First-principles data

Task: estimate the GGA-PBE result for CoZrP (space group F$\bar{4}$3m).
Answer: effective mass of electrons 2.54 m0

Task: estimate the PET-MAD-S 1.6 (machine-learned potential) result for MoTaHfC$_{3}$ (space group P$\bar{3}$m1) (-0.75% uniaxial deformation along [11$\bar{2}$0]).
Answer: volume 11.2 Å^3/atom